Simulation summary

- gaseous RuBr3, name: ruthenium tribromide: binary-encounter-Bethe (BEB) theory on Hartree-Fock orbitals with an ωB97M-V threshold (remark: not checked against measurements) rate coefficient for ionization by electron impact (Maxwell–Boltzmann distribution, k_BT_e = 2 eV) 3.9e-16 m³/s, rate coefficient for ionization by electron impact (Maxwell–Boltzmann distribution, k_BT_e = 3 eV) 3.4e-15 m³/s, rate coefficient for ionization by electron impact (Maxwell–Boltzmann distribution, k_BT_e = 5 eV) 2.3e-14 m³/s
- (V_O + H) complex near the SiO2/4H-SiC interface, polar faces, 3.1 Å into a-SiO2 from interface 1 (a-SiO2 on Si-face (0001) 4H-SiC): HSE (remark: one site in one model; its rebonding leaves an atom further out short of a bond) total spin magnetization in charge state -1 0.00 Bohr magnetons, d(H–Si), shortest bond of the H atom, q = -1 1.456 angstrom, net atomic charge on the H atom from IAO population analysis, charge state -1 -0.16 e
- interstitial H in non-crystalline In-Zn oxide of metal ratio In:Zn = 1:3, realization no. 3 of the 153-atom cell, electron chemical potential at the CBM, atomic reference ½H2: HSE06 (relaxed in HSE06) (remark: a learned potential made the glass; the activation energy is too high, to judge by measurements) formation plus migration energy for long-range diffusion, from the lowest-energy site, charge state +1 -0.15 eV
- shorted metal-ferroelectric-metal structure of Pca2_1 Hf0.5Zr0.5O2(001) with Ti-terminated TiN(111) as top and bottom electrodes, 8 cation planes thick, ordered alloy, rock-salt TiN strained to fit the film, abrupt single-domain model, polarization counted from cubic fluorite, with Mo in place of the metal of the electrode's first plane at its top interface, at the top electrode: PBEsol with a finer k-mesh on r2SCAN+rVV10 geometries (remark: the same calculation in r2SCAN+rVV10 missed its lab check; includes any change in the interface's bonding) ferroelectric modulation of the electron barrier height (polarisation away from minus towards the electrode) -0.55 eV
- Si2Cl6 adsorbed on the Si-terminated NbSi2(10-12) surface precovered with 13.7 Si atoms/nm², periodic surface cell of 1.53 square nanometres: rev-vdW-DF2 (remark: this method missed its lab check on clean surfaces; the layer has a lower arrangement that the search missed) ΔE_ads (negative for stable adsorption) -0.61 eV, change in adsorption energy relative to the clean surface (positive = weaker binding) -0.09 eV
- reaction Ti(N(CH3)2)2Cl2(g) + 2 SiHCl3(g) + 2 H2(g) → TiSi2(s) + 2 CH3NCH2(g) + 8 HCl(g): CCSD(T) with measured sublimation enthalpies and rev-vdW-DF2's formation energy of the solid heat of reaction at 298 K (ΔH) 8.16 eV
- fluorinated monoclinic HfO2(-111), with 18.3 F per nm², C atom (bonded to H and 2 C, and to Hf of the surface) of intact adsorbed MgCp2, coverage 0.76 per nm²: r2SCAN ΔSCF on r2SCAN+rVV10 geometries (remark: not checked against measurements; the surface is metastable, as it has a lower form; partly dissociated, with a bond stretched by over 18%; a bond of the surface opens) chemical shift of the C 1s binding energy against C with H, 2 C and Mg neighbours in magnesocene vapour 1.26 eV, initial-state C 1s CLS vs. C bonded to H, 2 C and Mg in gas-phase MgCp2 2.41 eV, core-hole screening (final-state) term of the C 1s shift relative to C bonded to H, 2 C and Mg in gaseous bis(cyclopentadienyl)magnesium -1.15 eV
- FeCl2(10-14), reaction Fe* + 2 Cl* + TMEDA(g) → Fe vacancy + FeCl2(TMEDA)(g) (TMEDA = tetramethylethylenediamine) at a top Fe atom (originally bonded to 5 Cl), 1.50 nm² cell: RPBE//r2SCAN+rVV10 (remark: not checked against measurements; includes a rearrangement of the surface; its electronic state is in doubt; the vacancy's form may be peculiar to r2SCAN+rVV10) overall reaction energy per atom removed -1.13 eV
- clean Si(100)-p(2×2) (buckled dimers) + 6.8 HCl/nm², recoil ejection of H from the surface, H bonded to 1 surface Si atom and 1.87 Å lower than the highest atom, initial velocity along the outward normal, 1.18 nm² supercell, T = 0 K: r2SCAN+rVV10 on r2SCAN geometries (remark: the same calculation in r2SCAN missed its lab check on differences between elements' cohesive energies) E_removal (neutral H to infinite separation, unrelaxed) 3.47 eV
- Ag (Fm-3m), interstitial B at the 1/2⟨110⟩ edge dislocation, Burgers vector 1/2⟨110⟩, line along ⟨112⟩, glide plane (111), one defect per 9.9 Å of line: GGA-PBEsol (remark: the same calculation in r2SCAN missed its lab check) Eb to the dislocation, positive if attractive 0.29 eV
- Si2N2O (Cmc21), Al on Si's site next to B on Si's site, charge -1, spin 1/2, about C1 symmetry, nucleus: Si with 1 O at 1.61 Å and 3 N at 1.74 Å, 4.0 Å from the atom with the most spin: DD-PBE0 on HSE06 geometries (remark: the isotropic part lacks core polarization) isotropic hyperfine constant a(²⁹Si) -5.05 MHz, anisotropic ²⁹Si hyperfine constant b (A∥ = a + 2b) -0.92 MHz
- amorphous InGaZnO4 quenched at 3 K/ps, In atom (bonded to 7 O at 2.17 to 2.52 Å), defect-free quenched configuration #6: LAK on r2SCAN geometries (remark: such values missed their lab check, which had only other elements; a learned potential made the glass) quadrupole coupling constant C_Q of ¹¹⁵In -189 MHz
- amorphous indium gallium zinc oxide with an atomic ratio of In:Ga:Zn = 1:3:6, O atom (bonded to 2 In and 2 Zn; 2.38 Å from the defect) at an O vacancy holding two H (charge +2; as one H on metal and a hydroxyl; the missing O was bonded to 1 Ga and 3 Zn; nearest metals Ga at 1.6 Å, Zn at 2.1 Å, Zn at 2.1 Å, Zn at 2.6 Å and In at 3.4 Å): r²SCAN (remark: such values missed their lab check; a learned potential made the glass) oxygen-17 quadrupolar coupling C_Q 1.79 MHz, electric field gradient asymmetry parameter 0.57
- zinc-blende GaAs, Se replacing As, q = +1: r²SCAN (remark: such values missed their lab check; one k-point can split like atoms by about 0.3 eV) initial-state contribution to the As 3d XPS binding-energy shift from the pristine crystal, averaged over 11 atoms 4.0 Å from the defect centre 0.27 eV
- PF2O* → PFO* + F* on Pt(111): optB88-vdW//rev-vdW-DF2 (remark: not checked against measurements) reaction energy for separately adsorbed reactants and products 1.09 eV
- gas-phase ligand-exchange reaction ScH2Cl + SiH4 → ScH3 + SiH3Cl: collision-limit rate theory on ωB97M-V//ωB97X-D3(BJ) (remark: not checked against measurements; no saddle was found, and the real rate may be far lower) decadic logarithm of an upper limit on the reaction rate constant in cm³ per molecule per second at 100 °C in the high-pressure limit -29.2, decadic logarithm of an upper limit on the reaction rate constant in cm³ per molecule per second at 200 °C in the high-pressure limit -24.9, decadic logarithm of an upper limit on the reaction rate constant in cm³ per molecule per second at 300 °C in the high-pressure limit -22.2, decadic logarithm of an upper limit on the reaction rate constant in cm³ per molecule per second at 400 °C in the high-pressure limit -20.2
- B in the Σ19 (331)[1-10] symmetrical tilt grain boundary of fcc Cu, interstitial site, solute coverage 0.9 atoms/nm²: PBEsol + Landauer transport (remark: the same calculation in r2SCAN missed its lab check on pure metals' clean boundaries; may not be converged) additional specific resistance due to the solute 0 fΩ m², areal resistance 0.251 fΩ m², average reflection probability R 22.5 %, G/A (Landauer) 0.8965 ×10¹⁵ S/m²
- (110)-oriented rutile TiO2 whose chlorinated surface holds 2.6 terminal and 2.6 bridging Cl ligands per square nanometre, etch step *TiCl2 + HCl(g) → *TiCl2-Cl + H (on 1 O), where Cl is shared with Ti (HCl splitting its H-Cl bond), site with one Ti having initial d(Ti–O) = 1.83, 1.84, 1.96, 2.01 Å and d(Ti–Cl) = 2.47, 2.50 Å, cell area 1.15 nm²: r2SCAN+rVV10 (remark: not checked against measurements; includes the strain of a crowded layer; other bonds change too; sensitive to the slab's thickness; the product isn't quite the equation's) energy change from the separated reactants to the product -0.27 eV
- wurtzite-type Al0.67Sc0.33N(0001) capacitor with Ti-terminated TiN(111) electrodes at zero bias, 8 cation layers, zigzag-chain ordered alloy, rock-salt TiN lattice-matched to the film, abrupt monodomain, interfacial electrode metal plane at the top interface substituted by Mo, polarization directed away from the top interface: HSE06 band edges on the r2SCAN+rVV10 line-up (remark: this method missed its lab check; the electrode is strained by up to 5.6%; an electrode reconstructed) electron barrier height for polarization directed away from the interface 1.22 eV, electron Schottky barrier height with polarization pointing toward the interface 2.04 eV, hole Schottky barrier height with polarization pointing away from the interface 3.06 eV, Φp (P pointing toward the interface) 2.24 eV
- α-quartz SiO2 (P3_221), Na–Mg defect pair (Na_i–Mg_Si), charge 0, spin 1/2, about C1 symmetry, nucleus: O with 2 Si at 1.62 Å, 4.82 Å from the atom with the most spin: HSE ¹⁷O A-tensor eigenvalue of smallest magnitude -5.80 MHz, ¹⁷O HFC principal value Aii (second largest in magnitude) -5.98 MHz, ¹⁷O HFC principal value Aii (greatest in magnitude) -12.8 MHz, core correction A1c to the ¹⁷O Fermi-contact hyperfine coupling 1.64 MHz
- clean Si0.5Ge0.5(001)-2×1, band of the umbrella of SiH3 bonded to Si (one mode per cell) at the reacting site after the step Si2H6(g) → Si2H5* + H* (at the two atoms of one dimer (bare Si and bare Si)), 2.5 nm² cell: rev-vdW-DF2 (remark: not checked against measurements; the product may have lower forms) out-of-plane IR intensity per cell 1.3 km/mol
- HfSiO4 (I4_1/amd), Au_i migration, path: the lowest for long-range travel along one line, charge +1: GGA-PBEsol (remark: not checked against measurements) lowest principal value of the migration dipole tensor, P_saddle − ⟨P_ground⟩ with the ground state averaged over its orientations (positive when it dilates the lattice) -2.7 eV, intermediate principal value of the saddle-point elastic dipole tensor relative to the orientation-averaged ground state (positive = expansive) -1.6 eV, largest principal value of the saddle-point elastic dipole tensor relative to the orientationally averaged ground-state dipole tensor (positive for lattice expansion) 2.3 eV
- dissociation of adsorbed CH3CH2I into adsorbed C2H5 and I on Cl-precovered Ru(0001) (5.9 Cl atoms per nm²), periodic surface cell of 1.02 square nanometres: r2SCAN+rVV10//rev-vdW-DF2 (remark: the same calculation in rev-vdW-DF2 missed its lab check on clean surfaces' barriers) activation energy from the adsorbed reactant 1.06 eV, activation energy of the reverse reaction from the separately adsorbed products 2.00 eV, transition-state energy relative to that on the clean surface, both referenced to the gas phase 1.26 eV
- supported Bi_2 cluster on Mo(110) with a half-monolayer (2×1) adlayer of O in 3-fold hollows, lowest-energy isomer identified, without surface reaction: RPBE (remark: the same calculation in r2SCAN+rVV10 missed its lab check) average adatom–adatom binding energy per atom of the cluster, isolated-adatom reference (positive = attractive) -0.02 eV, detachment energy of one atom to an isolated adatom -0.04 eV, Eb = (E_slab + n E_atom − E_cluster/slab)/n 2.22 eV
- one Si atom on a free-standing trigonal-prismatic (1H) WS2 monolayer with one missing S in each face at the closest possible spacing: r2SCAN+rVV10 (remark: r2SCAN+rVV10 missed the one such barrier measured; bonds of the sheet break open) sheet-crossing barrier Eb referenced to the landing site 2.94 eV, TS energy for crossing the sheet (free-atom reference) -0.88 eV, energy at the transition state for passing through, with respect to adsorption on the pristine sheet 0.45 eV
- amorphous In-Ga-Zn oxide (In:Ga:Zn = 1:4:1), In atom (bonded to 5 O at 2.05 to 2.19 Å), defect-free, quenched sample 7: r2SCAN with semicore states (remark: such values missed their lab check, which had only other elements; a learned potential made the glass) quadrupole coupling constant C_Q of ¹¹⁵In -152 MHz
- bilayer of PtSSe (Se-Pt-S from the bottom) on H-MoTe2 in AbA CaB stacking, atomic planes listed from the bottom, A/B/C for anions, layers strained to share one in-plane unit cell: LDA (remark: not checked against measurements) vacuum-aligned VBM (upper-side vacuum) -5.904 eV, CB edge position vs. top vacuum level -5.088 eV
- Ni2Si (Pnma), Cd interstitial: r²SCAN (remark: not checked against measurements; the whole cell distorts, so it may depend on the cell's size; it pushes an atom of Ni off its site) solution energy of Cd relative to bulk Cd 5.29 eV
- initially bare TiN(100), then modified (N replaced by 2 O: 1.4 per nm²), recoil ejection of TiO from the surface, kick along the outward normal to the group TiO as a whole with ligands that it shared with its neighbours, which has 4 Ti-N and 4 O-Ti bonds to the surface and whose Ti lies 2.24 Å below the highest atom, 0.71 nm² cell at 0 K: r²SCAN ⟨d(Ti-N)⟩ to the surface before the kick 2.05 angstrom, ⟨d(O-Ti)⟩ to the surface before the kick 2.20 angstrom, d_Ti–O (intragroup, before kick) 2.21 angstrom, summed Bader atomic charges of the moiety before the momentum kick 0.43 e, net Bader charge of the kicked titanium atom prior to recoil 1.82 e, pre-recoil average Bader net charge of the nitrogen atoms bonded to it -1.73 e
- Sn-doped SrHfO3 perovskite (2 Sn replacing Hf per 8 f.u.), SG P21/m, 1 SQS cell, unstressed: HSE06 on r2SCAN+rVV10 geometries (remark: not checked against measurements) computed band gap 5.46 eV
- N on O's site with added H near the interface of amorphous Al2O3 on bixbyite In2O3(001), 2.5 Å into the bixbyite In2O3 from interface 1: HSE (remark: one site in one model; includes a wider rearrangement of the stack; an unsure charge correction; the passivant doesn't stay bonded at the defect; its depth differs with its charge; not checked against measurements) binding energy (positive if bound) relative to interstitial H 7.3 Å into the bixbyite In2O3 (Fermi level at the VBM of bixbyite In2O3) 0.57 eV, binding energy (positive if bound) relative to interstitial H 7.3 Å into the bixbyite In2O3 (Fermi level at mid-gap of bixbyite In2O3) 0.27 eV
- bare Rh(111), ordered monolayer of the alkyne C10H18 (R-C≡CH → RCC* + ½ H2, R = octyl): rev-vdW-DF2 (remark: this kind of calculation missed its lab check) SAM packing density with the lowest energy per adsorbate (4.02 vs 4.6 vs 5.36) 4.02 molecules/nm²